First-principles data

r2SCAN gives HfZrBiAs (hafnium zirconium bismuth arsenide) in No. 187 a closest Hf–As contact distance of 2.66 Å, a closest Zr–As contact distance of 2.69 Å, a closest Hf–Bi contact distance of 3.01 Å and a closest Zr–Bi contact distance of 3.03 Å.

r2SCAN predicts that ZrMn2Pd8 in C2/m has a closest Mn–Pd contact distance of 2.66 Å and a closest Zr–Pd contact distance of 2.75 Å.

r2SCAN gives RaVN2 (radium vanadium nitride) in No. 64 a closest V–N contact distance of 1.83 Å and a closest Ra–N contact distance of 2.86 Å.

r2SCAN+U gives RbMnF4·H2O in No. 15 a closest O–H contact distance of 0.97 Å, a closest H–F contact distance of 1.72 Å, a closest Mn–F contact distance of 1.81 Å and a closest Rb–F contact distance of 2.76 Å.

r2SCAN gives VMoGaC in P-3m1 a closest V–C contact distance of 2.03 Å, a closest Mo–C contact distance of 2.11 Å and a closest V–Ga contact distance of 2.69 Å.

r2SCAN gives Sr2ScVO6 (strontium scandium vanadium oxide) in No. 225 a closest V–O contact distance of 1.87 Å, a closest Sc–O contact distance of 2.07 Å and a closest Sr–O contact distance of 2.79 Å.

r2SCAN gives Sr3Cu2TaO9 in P-3m1 a closest Cu–O contact distance of 1.93 Å, a closest Ta–O contact distance of 1.96 Å and a closest Sr–O contact distance of 2.65 Å.

r2SCAN+U predicts that Li4FeSnO6 (lithium iron tin oxide) in No. 5 has a closest Fe–O contact distance of 1.86 Å, a closest Li–O contact distance of 2.03 Å and a closest Sn–O contact distance of 2.04 Å.

r2SCAN gives CeCuInS3 in Cmcm a closest Cu–S contact distance of 2.29 Å, a closest Ce–S contact distance of 2.73 Å and a closest In–S contact distance of 3.22 Å.

r2SCAN gives intermetallic ScVZn4 in No. 216 a NN Zn–Zn separation of 2.52 Å, a closest Sc–Zn contact distance of 2.97 Å and a closest V–Zn contact distance of 2.97 Å.

r2SCAN predicts that intermetallic Ta5Mo in No. 12 has a closest Ta–Mo contact distance of 2.76 Å and a NN Ta–Ta separation of 2.83 Å.

r2SCAN predicts that RbSeO2Cl in No. 11 has a closest Se–O contact distance of 1.64 Å, a closest Se–Cl contact distance of 2.54 Å and a closest Rb–O contact distance of 3.02 Å.

r2SCAN+rVV10 predicts that Cs2BiSb2 (cesium bismuth antimonide) in No. 69 has a NN Sb–Sb separation of 2.77 Å, a closest Bi–Sb contact distance of 2.87 Å and a closest Cs–Sb contact distance of 3.99 Å.

r2SCAN predicts that YCrFeSi2 (yttrium chromium iron silicide) in No. 119 has a closest Cr–Si contact distance of 2.38 Å, a closest Fe–Si contact distance of 2.38 Å and a closest Y–Si contact distance of 3.02 Å.

r2SCAN predicts that LaPd2GaSi (lanthanum palladium gallium silicide) in No. 129 has a closest Pd–Si contact distance of 2.42 Å, a closest Pd–Ga contact distance of 2.58 Å and a closest La–Pd contact distance of 3.26 Å.

r2SCAN+rVV10 gives Tl3Re2OCl10 in I4/mmm a closest Re–O contact distance of 1.84 Å, a closest Re–Cl contact distance of 2.35 Å and a closest Tl–Cl contact distance of 3.23 Å.

r2SCAN predicts that Sr2CuO2(CO3) in No. 121 has a closest C–O contact distance of 1.29 Å, a closest Cu–O contact distance of 1.93 Å and a closest Sr–O contact distance of 2.55 Å.

r2SCAN predicts that SrCuTeO6 in No. 149 has a closest Te–O contact distance of 1.92 Å, a closest Cu–O contact distance of 1.93 Å and a closest Sr–O contact distance of 2.53 Å.

r2SCAN+rVV10 gives C44H22F4N4 in P-1 a closest C–H contact distance of 1.08 Å, a closest C–N contact distance of 1.16 Å, a closest C–F contact distance of 1.33 Å and a NN C–C separation of 1.36 Å.

r2SCAN gives Ba2Pd4Sn3Sb in P-4m2 a closest Pd–Sn contact distance of 2.70 Å, a closest Pd–Sb contact distance of 2.76 Å and a closest Ba–Pd contact distance of 3.57 Å.

r2SCAN gives Ba5Pd2O9 (barium palladium oxide) in No. 150 a closest Pd–O contact distance of 2.00 Å and a closest Ba–O contact distance of 2.58 Å.

r2SCAN+rVV10 predicts that Ba3SnCl8 in I4/mmm has a closest Sn–Cl contact distance of 3.02 Å and a closest Ba–Cl contact distance of 3.14 Å.

r2SCAN gives SrRh12B6 in R-3m a closest Rh–B contact distance of 2.21 Å and a closest Sr–Rh contact distance of 3.33 Å.

r2SCAN+rVV10 gives Na2Tl3GaI6 in C2/m a closest Na–I contact distance of 3.21 Å, a closest Ga–I contact distance of 3.26 Å and a closest Tl–I contact distance of 3.45 Å.